DFT results

We ran HSE on Fe6Al3InSi6 (No. 1) and found that its excess enthalpy over a mechanical mixture of P-1 Fe3Al2Si3 and P-1 Fe3In2Si3 is -4.494 meV atom⁻¹.
When Fe3AlInSi3 (No. 2) is calculated with MS2 (remark: doubtful: it includes the strain energy of another functional's geometry), the excess enthalpy over a mechanical mixture of P-1 Fe3Al2Si3 and P-1 Fe3In2Si3 is -16.65 meV atom⁻¹.